With r2SCAN meta-GGA, we obtain for VCr2Ni9 [P4/mmm] an unscreened intraband plasma energy of 3.04 eV, an unscreened plasma energy (minimum over polarisation directions) of 2.15 eV, an energy of the lowest plasmon mode of 10.83 eV, a quasi-static Q_LSPR (−ε_1/ε_2) at 633 nm of 0.15, a solar absorptance α_s (opaque) of 33 % and a visible transmittance T_vis at a film thickness of 10 nm of 11 %.
With r2SCAN meta-GGA, we obtain for Ag2SrSi2 [#139] an unscreened intraband plasma energy of 5.35 eV, an unscreened plasma energy (minimum over polarisation directions) of 5.00 eV, an energy of the lowest plasmon mode of 14.23 eV, a solar absorptance α_s (opaque) of 48 %, a visible transmittance T_vis at a film thickness of 10 nm of 43 % and a width of the hyperbolic frequency range of 0.00 eV.
With r2SCAN meta-GGA, we obtain for CuTiGeSi [#129] an unscreened intraband plasma energy of 3.94 eV, an unscreened plasma energy (minimum over polarisation directions) of 3.33 eV, an energy of the lowest plasmon mode of 18.45 eV, a solar absorptance α_s (opaque) of 44 %, a visible transmittance T_vis at a film thickness of 10 nm of 21 % and a width of the hyperbolic frequency range of 0.00 eV.
Calculations on CuPd5Sc2 [#55] with r2SCAN meta-GGA yield an unscreened intraband plasma energy of 4.14 eV, an energy of the lowest plasmon mode of 9.51 eV, a solar absorptance α_s (opaque) of 45 %, a visible transmittance T_vis at a film thickness of 10 nm of 10 %, a width of the hyperbolic frequency range of 0.00 eV and an interband ε_2 averaged over 800–2500 nm of 7.2.
Calculations on CH5S [#9] with r²SCAN+rVV10 yield an unscreened intraband plasma energy of 3.34 eV, an unscreened plasma energy (minimum over polarisation directions) of 0.01 eV, an energy of the lowest plasmon mode of 3.55 eV, a photon-energy span of the clear window above the plasmon of 1.53 eV, a quasi-static Q_LSPR (−ε_1/ε_2) at 633 nm of 3.2 and a solar absorptance α_s (opaque) of 67 %.
Calculations on IrB3 [P-6m2] with r2SCAN meta-GGA yield an unscreened intraband plasma energy of 7.13 eV, an unscreened plasma energy (minimum over polarisation directions) of 5.25 eV, an energy of the lowest plasmon mode of 2.72 eV, a photon-energy span of the clear window above the plasmon of 0.00 eV, a quasi-static Q_LSPR (−ε_1/ε_2) at 633 nm of 0.63 and a solar absorptance α_s (opaque) of 42 %.
Calculations on Zn6Zr2Ca [#191] with r2SCAN meta-GGA yield an unscreened intraband plasma energy of 3.57 eV, an unscreened plasma energy (minimum over polarisation directions) of 2.63 eV, an energy of the lowest plasmon mode of 14.48 eV, a quasi-static Q_LSPR (−ε_1/ε_2) at 633 nm of 0.35, a solar absorptance α_s (opaque) of 42 % and a visible transmittance T_vis at a film thickness of 10 nm of 34 %.
With r2SCAN meta-GGA, we obtain for Ni2YSrAs2 [#164] an unscreened intraband plasma energy of 3.38 eV, an unscreened plasma energy (minimum over polarisation directions) of 0.43 eV, an energy of the lowest plasmon mode of 14.41 eV, a solar absorptance α_s (opaque) of 52 %, a visible transmittance T_vis at a film thickness of 10 nm of 41 % and a width of the hyperbolic frequency range of 0.15 eV.
With r2SCAN meta-GGA, we obtain for V4Ge2CN [#164] an unscreened intraband plasma energy of 3.89 eV, an unscreened plasma energy (minimum over polarisation directions) of 2.77 eV, an energy of the lowest plasmon mode of 18.47 eV, a quasi-static Q_LSPR (−ε_1/ε_2) at 633 nm of 0.14, a solar absorptance α_s (opaque) of 42 % and a visible transmittance T_vis at a film thickness of 10 nm of 28 %.
With r2SCAN meta-GGA, we obtain for PtRuMn6 [#123] an unscreened intraband plasma energy of 3.90 eV, an energy of the lowest plasmon mode of 11.02 eV, a solar absorptance α_s (opaque) of 41 %, a visible transmittance T_vis at a film thickness of 10 nm of 16 % and an interband ε_2 averaged over 800–2500 nm of 31.
Calculations on NiTbGe2 [#63] with r2SCAN meta-GGA yield an unscreened intraband plasma energy of 4.60 eV, an unscreened plasma energy (minimum over polarisation directions) of 3.56 eV, an energy of the lowest plasmon mode of 16.58 eV, a solar absorptance α_s (opaque) of 45 %, a visible transmittance T_vis at a film thickness of 10 nm of 28 % and a width of the hyperbolic frequency range of 0.00 eV.
Calculations on copper germanide [#221] with r2SCAN meta-GGA yield an unscreened intraband plasma energy of 8.47 eV, an energy of the lowest plasmon mode of 17.01 eV, a quasi-static Q_LSPR (−ε_1/ε_2) at 633 nm of 3.5, a solar absorptance α_s (opaque) of 22 %, a visible transmittance T_vis at a film thickness of 10 nm of 50 % and an interband ε_2 averaged over 800–2500 nm of 25.
With r²SCAN+rVV10, we obtain for CuYRbSe3 [#11] an unscreened intraband plasma energy of 1.68 eV, an unscreened plasma energy (minimum over polarisation directions) of 0.71 eV, an energy of the lowest plasmon mode of 1.26 eV, a photon-energy span of the clear window above the plasmon of 0.00 eV, a solar absorptance α_s (opaque) of 80 % and a visible transmittance T_vis at a film thickness of 10 nm of 85 %.
Calculations on Cu2Pt4La3 [#12] with r2SCAN meta-GGA yield an unscreened intraband plasma energy of 3.27 eV, an unscreened plasma energy (minimum over polarisation directions) of 2.42 eV, an energy of the lowest plasmon mode of 11.27 eV, a solar absorptance α_s (opaque) of 48 %, a visible transmittance T_vis at a film thickness of 10 nm of 22 % and a width of the hyperbolic frequency range of 0.00 eV.
With r2SCAN meta-GGA, we obtain for AuNi2Nb2 [#127] an unscreened intraband plasma energy of 3.33 eV, an unscreened plasma energy (minimum over polarisation directions) of 2.68 eV, an energy of the lowest plasmon mode of 10.17 eV, a solar absorptance α_s (opaque) of 43 %, a visible transmittance T_vis at a film thickness of 10 nm of 16 % and a width of the hyperbolic frequency range of 0.00 eV.
Calculations on PdRh2Ru [#166] with r2SCAN meta-GGA yield an unscreened intraband plasma energy of 7.71 eV, an unscreened plasma energy (minimum over polarisation directions) of 6.17 eV, an energy of the lowest plasmon mode of 9.10 eV, a quasi-static Q_LSPR (−ε_1/ε_2) at 633 nm of 1.1, a solar absorptance α_s (opaque) of 18 % and a visible transmittance T_vis at a film thickness of 10 nm of 11 %.
With r2SCAN meta-GGA, we obtain for AlPdHf [#189] an unscreened intraband plasma energy of 2.94 eV, an unscreened plasma energy (minimum over polarisation directions) of 0.99 eV, an energy of the lowest plasmon mode of 16.31 eV, a solar absorptance α_s (opaque) of 43 %, a visible transmittance T_vis at a film thickness of 10 nm of 17 % and a width of the hyperbolic frequency range of 0.33 eV.
With r2SCAN meta-GGA, we obtain for NiZr3 [#63] an unscreened intraband plasma energy of 2.69 eV, an unscreened plasma energy (minimum over polarisation directions) of 2.31 eV, an energy of the lowest plasmon mode of 16.04 eV, a quasi-static Q_LSPR (−ε_1/ε_2) at 633 nm of 0.12, a solar absorptance α_s (opaque) of 37 % and a visible transmittance T_vis at a film thickness of 10 nm of 18 %.
Calculations on ThLaRb2S4 [#10] with r²SCAN+rVV10 yield an unscreened intraband plasma energy of 2.18 eV, an unscreened plasma energy (minimum over polarisation directions) of 1.85 eV, an energy of the lowest plasmon mode of 11.65 eV, a solar absorptance α_s (opaque) of 83 %, a visible transmittance T_vis at a film thickness of 10 nm of 84 % and a width of the hyperbolic frequency range of 0.00 eV.
With r2SCAN meta-GGA, we obtain for Sn4AgPt3Y2 [#115] an unscreened intraband plasma energy of 5.08 eV, an unscreened plasma energy (minimum over polarisation directions) of 5.01 eV, an energy of the lowest plasmon mode of 13.46 eV, a solar absorptance α_s (opaque) of 44 %, a visible transmittance T_vis at a film thickness of 10 nm of 32 % and a width of the hyperbolic frequency range of 0.00 eV.
With r2SCAN meta-GGA, we obtain for Mg3Rh3CuGa2 [P-62m] an unscreened intraband plasma energy of 5.00 eV, an unscreened plasma energy (minimum over polarisation directions) of 4.34 eV, an energy of the lowest plasmon mode of 14.39 eV, a quasi-static Q_LSPR (−ε_1/ε_2) at 633 nm of 0.19, a solar absorptance α_s (opaque) of 41 % and a visible transmittance T_vis at a film thickness of 10 nm of 33 %.
With r2SCAN meta-GGA, we obtain for InAu2Mg3 [#123] an unscreened intraband plasma energy of 8.31 eV, an unscreened plasma energy (minimum over polarisation directions) of 8.06 eV, an energy of the lowest plasmon mode of 9.72 eV, a quasi-static Q_LSPR (−ε_1/ε_2) at 633 nm of 3.1, a solar absorptance α_s (opaque) of 13 % and a visible transmittance T_vis at a film thickness of 10 nm of 27 %.
Calculations on La2AgIn8 [P4/mmm] with r2SCAN meta-GGA yield an unscreened intraband plasma energy of 4.60 eV, an unscreened plasma energy (minimum over polarisation directions) of 3.67 eV, an energy of the lowest plasmon mode of 11.64 eV, a quasi-static Q_LSPR (−ε_1/ε_2) at 633 nm of 0.75, a solar absorptance α_s (opaque) of 28 % and a visible transmittance T_vis at a film thickness of 10 nm of 21 %.
Calculations on InCu2Sm2 [#127] with r2SCAN meta-GGA yield an unscreened intraband plasma energy of 3.63 eV, an unscreened plasma energy (minimum over polarisation directions) of 3.15 eV, an energy of the lowest plasmon mode of 12.98 eV, a quasi-static Q_LSPR (−ε_1/ε_2) at 633 nm of 0.12, a solar absorptance α_s (opaque) of 43 % and a visible transmittance T_vis at a film thickness of 10 nm of 31 %.